According to r2SCAN+rVV10, C5H11CoNO7S (space group P21, monoclinic) has a number of electrons in occupied 2p states per C atom of 2.3, a VBM-referenced center of mass of the occupied C 2p partial DOS of -6.93 eV, a number of electrons in occupied 2p states per O atom of 4.9, a VBM-referenced center of mass of the occupied O 2p partial DOS of -5.37 eV, a number of electrons in occupied 3p states per S atom of 3.9 and a VBM-referenced center of mass of the occupied S 3p partial DOS of -3.58 eV. According to r2SCAN, K9Eu3Si12O32F2 (space group P-1, triclinic) has a number of electrons in occupied 3p states per Si atom of 0.9, a VBM-referenced center of mass of the occupied Si 3p partial DOS of -5.02 eV, a number of electrons in occupied 2p states per O atom of 5.1, a VBM-referenced center of mass of the occupied O 2p partial DOS of -3.07 eV, a number of electrons in occupied 2p states per F atom of 5.8 and a VBM-referenced center of mass of the occupied F 2p partial DOS of -1.48 eV. At the r2SCAN+U level, La2CuRuO6 (space group P-1, triclinic) shows a number of electrons in occupied 5d states per La atom of 1.1, a VBM-referenced center of mass of the occupied La 5d partial DOS of -4.36 eV, a number of electrons in occupied 4f states per La atom of 0.2, a VBM-referenced center of mass of the occupied La 4f partial DOS of -3.43 eV, a number of electrons in occupied 3d states per Cu atom of 9.3 and a VBM-referenced center of mass of the occupied Cu 3d partial DOS of -4.23 eV. At the r2SCAN level, BaCuIn4 (space group Pmma, orthorhombic) shows a number of electrons in occupied 5p states per Ba atom of 5.9, an occupied Ba 5p band center relative to the Fermi level of -14.33 eV, a number of electrons in occupied 3d states per Cu atom of 9.7, an occupied Cu 3d band center relative to the Fermi level of -3.50 eV, a number of electrons in occupied 5s states per In atom of 1.3 and an occupied In 5s band center relative to the Fermi level of -5.24 eV.